r2SCAN+rVV10 run on wurtzite Al0.75Sc0.25N with Mg on 2.08% of the cation sites and O on 2.08% of the anion sites, stress-free, one quasi-random Al35Sc12MgN47O cell finished: mean Born effective charge of Al (perpendicular to c) = 2.61 e, mean Born effective charge of Al (along c) = 2.72 e, mean Born effective charge of Sc (perpendicular to c) = 3.01 e, mean Born effective charge of Sc (along c) = 3.24 e, mean Born effective charge of Mg (perpendicular to c) = 1.91 e, mean Born effective charge of Mg (along c) = 1.98 e